Computed values

Task: estimate the PBEsol result for LaMg (space group #129).
Answer: density of states within about 0.2 eV of the Fermi energy 1.178 states/eV per atom, free-carrier plasma energy averaged over all directions 4.943 eV, intraband plasma frequency ωp (E ∥ ab) 5.052 eV, Drude ħω_p (c-axis component) 4.718 eV, orientationally averaged ρλ figure of merit 10.80 10⁻¹⁶ Ω m² and in-plane ρ0 × λ (⊥ c) 10.06 10⁻¹⁶ Ω m²

Task: estimate the HSE06 result for Al3CoGeSc3Si (space group #174).
Answer: heat of formation -0.75 eV per atom